DFT results

With r²SCAN, we obtain for Ba2TiSiP4 [C2/m] a calculated minimum direct energy gap of 0.65 eV.